When B5NPAs3 in No. 44 is calculated with PBEsol (remark: doubtful: the gap is so narrow that the bands may be inverted), the mean electron mass is 0.30 m_e.